compound & case & theory & remark & shortest Zn–O separation, defect charge +3 [Å] & off-center distance of the Zn dopant, charge state +3 [Å] \\
\hline
B-tantala & Zn on the Ta site & DFT (r2SCAN) & this charge state isn't settled & 1.83 & 1.47 \\